DFT results

Hf3Co2Si4 [No. 12] by DFT-HSE06 -> DOS within ~0.4 eV of EF 0.385 states/eV per atom
AlPtLu (100) [No. 62], 10.0 Å thick layer by DFT-PBEsol -> workfunction 3.05 eV
Cs2Tl3Br5 [C2/m], neutral Tl vacancy (6-fold site), 30-atom cell by DFT-HSE06 -> calculated widest gap in the density of states around EF 3.588 eV, calculated highest occupied to lowest unoccupied eigenvalue gap 0.000 eV
Al2MnGe, (001)-cut slab, thickness t ≈ 8 Å (ordered-cell indices), Ga substitution at the outermost Al sites by PBEsol+DMFT -> largest lasting magnetic moment of any d shell in the paramagnetic regime 1.962 μB, maximum instantaneous local moment of a d shell 2.594 μB
MnKSbI6 (11-20) [No. 149], 15.1 Å thick layer by HISS (remark: doubtful: the result may have an error that comes from the set-up or the analysis) -> highest spin magnetic moment among all atomic sites 4.731 μB
GaPd8Te2 (010) [No. 2], 12.0 Å thick layer by EV93 -> workfunction 3.99 eV
MoNb2Ta2Se10 [No. 160], neutral missing Se atom (site 8 of 10), supercell of 45 atoms by r2SCAN+D3(BJ) -> DOS within ~0.4 eV of EF 0.532 states/eV per atom
IrTiHf2O8 (010) [No. 35], 10.1 Å thick layer by DFT-HSE06 -> net magnetization 0.08 μB/atom
ULa6O12 [No. 148], neutral H at an interstitial site, 38-atom supercell, elemental reference states by DFT-r2SCAN -> formation energy 0.02 eV
Zn3Mg3S4Se2 [No. 8], Zn-site Al (site 1 of 3), doped with 11.1% aluminum by r2SCAN+rVV10 (remark: doubtful) -> total spin moment per cell 0.500 μB, highest spin magnetic moment among all atomic sites 0.044 μB
Ag2CdSnS4 [I-42m], Bi substituting for S, 1 in 16 by RS-DDH -> calculated highest occupied to lowest unoccupied eigenvalue gap 0.000 eV
GaZnPdCa [No. 160] by DFT-PBEsol -> E_f -0.53 eV/atom